Computed values

| crystal | symmetry | theory | result |
|---|---|---|---|
| Mo2Au | I4/mmm | mBEEF | calculated band gap E_g 0.00 eV |
| Mg3PtGa3Ge2 | P-62m, hexagonal | PET-MAD-S 1.6 (machine-learned potential) | bulk modulus B 71 GPa |